Calculated properties

According to DFT-r2SCAN, the (101) surface plane of LaPdAg2 (I4/mmm, No. 139) has a workfunction of 2.5 eV.
According to DFT-r2SCAN, the (103) surface plane of TbTa2Os2 (I4/mmm, No. 139) has a workfunction of 3.6 eV.
According to DFT-r2SCAN, the (311) surface plane of Pt2NiGe (Fmmm, No. 69) (spin-restricted) has a workfunction of 5.1 eV.
At the DFT-r2SCAN level, the (312) surface plane of Zr5TiN6 (Cmcm, No. 63) shows a workfunction of 3.6 eV.